## PbHg2UO6 in R-3
r2SCAN results
ΔE_f: -1.67 eV per atom

## As2 Pd2 Yb1 in I4/mmm, tetragonal
r2SCAN results
wavelength of the reflectance dip: 740 nm
R at the reflectance dip: 44 %

## Y4Ni3Pt in Pm
r2SCAN results
volume: 20.7 A^3/atom

## Al2 Au1 La1 Pd1 in P4/nmm, tetragonal
r2SCAN results
average Bader charge of La: 1.60 e
average Bader charge of Pd: -1.76 e
average Bader charge of Au: -2.92 e
average Bader charge of Al: 1.54 e

## SrZnF6 in P-1
r2SCAN results
bandgap pressure coefficient α_P: -63.9 meV/GPa
calculated band gap volume deformation potential: 2.05 eV
calculated V(∂E_g^dir/∂V): 3.32 eV
log-log slope of magnetic moment versus volume: 0.04
bulk modulus B: 32.1 GPa

## Al9 Fe3 Mg1 in C2/m, monoclinic
r2SCAN results
Fe 3d projected DOS at the Fermi level (states/eV per Fe atom): 0.79
Al 3p projected DOS at the Fermi level (states/eV per Al atom): 0.19

## Co1 F5 In1 in C2/c, monoclinic
r2SCAN+U results
hull distance: 32 meV atom⁻¹
volumetric mass density: 4.68 g/cm^3

## LaAlO3 in I4/mcm
r2SCAN shifted to the HSE06 gap results
direct optical absorption onset E_onset at 1 μm⁻¹: 5.90 eV
calculated absorption onset energy minus bandgap: 0.97 eV
direct optical absorption onset E_onset at 10 μm⁻¹: 6.09 eV
α_direct at λ = 589 nm: 0.00 per μm
limiting efficiency of a 0.5-micrometre-thick solar cell based on the direct absorption spectrum: 0.0 %

## Br6 Ga2 Ra1 in R3, rhombohedral
r2SCAN+rVV10 shifted to the HSE06 gap results
long-wavelength limit of the optical refractive index n_∞: 1.86
high-frequency dielectric constant: 3.46
refractive index at 589 nm: 1.91
long-wavelength birefringence: 0.015
optical birefringence at 589 nm: 0.002
Abbe number: 23

## Au1 Ba4 Cu3 in Pmm2, orthorhombic
r2SCAN results
imaginary part of the interband dielectric function at 3 eV: 6.7
imaginary part of the interband dielectric function at 5 eV: 3.0

## As1 Ga1 In1 P1 in R3m, rhombohedral
r2SCAN+rVV10 results
per-atom electron population of the occupied As(4s) states: 1.4
centre of gravity of the occupied As 4s states with respect to the top of the valence band: -10.89 eV
per-atom electron population of the occupied As(4p) states: 3.8
centre of gravity of the occupied As 4p states with respect to the top of the valence band: -2.86 eV
per-atom electron population of the occupied P(3p) states: 3.7
centre of gravity of the occupied P 3p states with respect to the top of the valence band: -3.39 eV

## Na3InV2O8 in C2/m
r2SCAN + SOC results
valence-band spin splitting: 0.00 meV
valence-band linear Rashba/Dresselhaus spin-splitting coefficient: 0.00 eV Å
SOC-induced conduction-band spin splitting: 0.00 meV
conduction-band spin-splitting coefficient α: 0.00 eV Å

## La2 Rh4 Sb3 Zr1 in P-4m2, tetragonal
r2SCAN results
calculated band gap with SOC: 0.00 eV

## Ba1 Bi1 Na3 Sb2 Yb2 in Amm2, orthorhombic
r2SCAN+rVV10 results
unscreened plasma frequency: 0.60 eV
Fermi velocity v_F (rms): 1.60 ×10⁵ m/s
resistivity–mean free path product (ρλ): 437 ×10⁻¹⁶ Ω m²
smallest intraband plasma frequency: 0.47 eV
largest principal plasma frequency: 0.67 eV
ρλ product along the best axis: 334 ×10⁻¹⁶ Ω m²

## Cd1 F7 Hf1 Rb1 in Cmcm, orthorhombic
r2SCAN results
c-axis electron effective mass: 0.58 m₀
electron effective mass along a: 0.59 m₀
electron effective mass along the b axis: 0.62 m₀

## Hg1 Se3 Si1 in P-1, triclinic
r2SCAN+rVV10 shifted to the HSE06 gap results
long-wavelength limit of the optical refractive index n_∞: 2.59
high-frequency dielectric constant: 6.69
refractive index at 589 nm: 2.81
long-wavelength birefringence: 0.388
optical birefringence at 589 nm: 0.459
direct optical absorption onset E_onset at 1 μm⁻¹: 2.63 eV